First-principles data

1. BaNiSn2Ge [I4mm]: r2SCAN meta-GGA DOS at EF with SOC 0.34 per eV per atom